DFT results

According to r²SCAN+rVV10, SrBiCl (space group P4/nmm) has a magnetic moment of 0.00 μB/atom.